| Formula | System | Functional | Remark | Minimum Nb-O distance from the solute [angstrom] | Minimum Nb-Ru distance from the solute [angstrom] | QTAIM charge of the Nb solute [e] | Site volume of the Nb solute from Voronoi tessellation [Å^3] |
|---|---|---|---|---|---|---|---|
| Nb at the coincidence-site interface formed by Ru(0001) and low (α) quartz SiO₂(0001) with O termination | most stable solute position, Γ = 1/0.82 atoms/nm², 13:4 interface supercell, twisted by 13.9°, SiO₂ lattice strained -0.9% and -0.9% | r²SCAN | an idealized interface, with no sites tried inside the SiO2 | 2.11 | 2.65 | 1.80 | 13.5 |